r2SCAN meta-GGA run on LaAlTe2 in Pm, -3.6% uniaxial strain parallel to [001] finished: theoretical bandgap energy = 0.63 eV
GGA-PBEsol run on Ba4N3F in Pm-3m finished: volume per atom = 21.6 Å^3/atom
GGA-PBEsol run on Ca3Sn2PbSe6 in C2/m finished: transverse elastic wave velocity in the polycrystal = 2.329 km s⁻¹, Debye characteristic temperature from elastic data = 259.4 K
evGW0@PBEsol run on BeCN2 in I-4m2, at 2.5 GPa finished: theoretical E_g^dir = 6.404 eV